Simulation summary

La2 Sr1 Te4 in I-42d by HSE06 → ΔHf -1.89 eV per atom
Fe5CoAl6 in P2/m by r2SCAN+DMFT at 600 K with a fixed double counting, paramagnetic → paramagnetic DMFT band gap 0.0 eV, maximum DMFT instantaneous local moment √⟨m_z²⟩ 1.83 μ_B, long-time μ_loc (DMFT) 0.88 μ_B
Mg3 Mo1 N4 in Pmn2_1 by r²SCAN → mass per unit volume 3.65 g/cc, energy above the lowest-energy combination of other phases -82 meV per atom, atomisation energy per atom 4.74 eV per atom
CaAl2Si2-type BaMg2As2 in P-3m1 by HSE06 → calculated E_gap 1.67 eV
Ag1 Ba2 Cl1 O2 in R-3m by r2SCAN+rVV10 → magnetic moment 0.00 μ_B/atom
C4 N4 S3 in P2_1/m, (130)-oriented surface by r2SCAN+rVV10 → surface energy 0.18 J/m2
Co1 Tc1 Ti2 in Fm-3m, pair: Co Tc by a learned potential, in random cells that it relaxed and DFT didn't → MLIP ordering energy (MLIP-relaxed cells, no DFT relaxation) 23 meV per atom
B2 Ge1 Mn5 in I4/mcm by r²SCAN → shear modulus of elasticity 111 GPa, Young modulus 257 GPa
AcGaO3 in Pm-3m by HSE06 → calculated E_gap 4.94 eV
Ce1 Ga1 Pd2 Si1 in P4/nmm by r²SCAN → ΔHf -0.90 eV per atom
calcium hydroxide chloride in P6_3mc by diffusion Monte Carlo on cohesion (with LDA's fixed nodes) → diffusion Monte Carlo cohesive energy 4.45 eV per atom
Cr1 Fe1 O4 Zn1 in Imma by HSE06 → calculated minimum direct energy gap 2.71 eV, mass per unit volume 5.36 g/cc, energy above the lowest-energy combination of other phases 1 meV per atom
anti-La2O3-type trimagnesium dinitride by r²SCAN → mass per unit volume 2.93 g/cc, energy above the lowest-energy combination of other phases 133 meV per atom, atomisation energy per atom 3.73 eV per atom; vs lab value: Mg3N2 (Ia-3): density 2.712 g/cm³ (298 K), cohesive energy 442.96 kcal/mol (enthalpy of atomisation at 298.15 K)
KGe3As3 in Pnma by r2SCAN+rVV10 → magnetic moment 0.00 μ_B/atom
Cd1 N1 Sc3 in Pm-3m, (210)-oriented surface by r²SCAN → surface energy 1.86 J/m2
Ti3TlBi5 in P6/mmm by r2SCAN+rVV10 → atomic volume 28.2 Å³/atom